Simulation summary

Q: What does MACE-MPA-0 (machine-learned potential) give for the (110) surface of ScCr2Te4 (C2/m) (11.3 Å film)?
A: The surface energy is 0.5 J/m².

Q: What does PBEsol give for a neutral H interstitial in Zr2RuGe2 (P4/mbm) (30-atom cell, from the pure elements)?
A: The formation energy is -0.9 eV.

Q: What does HISS give for tetragonal Pt₅Au(110) surface (No. 123) (d_slab = 5.9 Å) (remark: doubtful: it includes the strain energy of another functional's geometry)?
A: The surface energy is 1.9 J/m².

Q: What does MACE-MPA-0 (machine-learned potential) give for Sc3RhCo2 (P4/mmm)?
A: The elastic constant C44 is 49.97 GPa, the Poisson's ratio (Hill average) is 0.297, the longitudinal speed of sound in a polycrystal is 5.761 km/s, the transverse speed of sound in a polycrystal is 3.095 km/s and the elastic Debye temperature is 410.0 K.

Task: estimate the PBEsol result for a slab model of the (110) surface of PdCuZnAl (~11 Å thick, outermost Al replaced by In).
Answer: mean distance to the nearest neighbour 2.540 Å, height between the outermost atoms 9.259 Å and distance from a replaced site to the nearest atom of the rest of the film 2.661 Å

Q: What does HISS+SOC give for monoclinic In₅AsSb₄(010) surface (No. 8) (d_slab = 9.1 Å)?
A: The ionization energy is 5.1 eV.

Q: What does r2SCAN give for monoclinic Co₂Rh₃PtNi₂ (No. 8)?
A: The volume is 13 Å³ per atom.

Q: What does LDA give for monoclinic MgAgInSe₂S (No. 8) (remark: doubtful: it includes the strain energy of another functional's geometry)?
A: The energy of mixing from MgAgInSe3 and MgAgInS3 in the Cm structure is 11.67 meV/atom.

Task: estimate the r2SCAN result for tetragonal GeSi₄(001) surface (No. 141) (hydrogen-terminated film, 6.8 Å thick).
Answer: ionization energy 5.4 eV

Q: What does r²SCAN+rVV10 give for Ti4CrCN4 (R-3m)?
A: The density of states within about 0.4 eV of the Fermi level is 0.352 states/eV per atom, the spin polarisation near the Fermi level is -12.95 % and the largest spin moment on one atom is 2.325 μB.

Q: What does MACE-MPA-0 (machine-learned potential) give for Ti5Cu3 (Im-3m)?
A: The volume is 15 Å³ per atom.

Task: estimate the PBEsol result for rhombohedral Pt₅Pd₃ (No. 166).
Answer: lattice constant a 5.506 Å and lattice constant c 13.53 Å

Q: What does HSE06 give for a neutral W vacancy (site 3 of 3) in orthorhombic W₃MoRu₁₂ (No. 25) (32-atom supercell)?
A: The density of states within about 0.4 eV of the Fermi level is 0.758 states/eV per atom.

Task: estimate the PBEsol+DMFT result for cubic RhNi₃ (No. 221).
Answer: largest lasting moment of a d shell in the paramagnet 0.247 μB, largest instantaneous moment of a d shell 1.223 μB and mass enhancement of the quasiparticles 1.779

Task: estimate the BEEF-vdW result for orthorhombic VRh(100) surface (No. 65) (d_slab = 14.4 Å).
Answer: work function 4.7 eV

Task: estimate the HISS result for Au on the Cu site in trigonal Pt₇Cu₂ (No. 162) (substituted fraction x = 1/6).
Answer: density of states within about 0.4 eV of the Fermi level 0.630 states/eV per atom